* Rb2Pb(SeO4)2 (10-11) surface (space group R-3m, No. 166), terminated by half a plane of Pb, with Rb beneath: r2SCAN surface energy per unit area 0.26 J/m2
* SrC2-II (space group C2/c), (111) surface, ending in C over Sr: r2SCAN surface energy per unit area 0.45 J/m2
* MgZnTe2 (space group P-4m2, No. 115), Mg vacancy: HSE06 E(2+/0) - E_VBM 0.40 eV, E_CBM - E(2+/0) 2.15 eV, E(0/−) - E_VBM 0.77 eV, E_CBM - E(0/−) 1.78 eV, E(−/2−) - E_VBM 0.95 eV, E_CBM - E(−/2−) 1.60 eV
* Ca3Ni7B2 (0001) surface (space group R-3m, No. 166), Ni-terminated, with Ca beneath and, on the other side, Ca-terminated, with 3 Ni beneath: r2SCAN mean surface energy γ 1.35 J/m2, azimuthally averaged mean surface stress (tensile > 0) 1.9 N/m
* Co(C4H6N8)(N3)2 (001) surface (space group P-1, No. 2), N-terminated, with N, N and Co beneath, from the bulk band edges: r²SCAN+rVV10 IP 6.13 eV
* Si2(CN2)N2 (space group Aea2, No. 41), Zr substituting for C, host decomposition products as atomic reservoirs: r²SCAN with HSE06 band edges (remark: further charges may be stable) defect formation enthalpy with the Fermi energy at midgap 4.32 eV
* Sn0.619Nb0.381Se2 (space group P-3m1, No. 164), random substitutional alloy: r²SCAN+rVV10 atomic volume 25.5 Å3/atom
* NbP (niobium phosphide) (space group I41md, No. 109), (001)-oriented surface, P-terminated, with Nb beneath and, on the other side, Nb-terminated, with P beneath: r2SCAN mean surface energy γ 2.40 J/m2, azimuthally averaged mean surface stress (tensile > 0) 1.6 N/m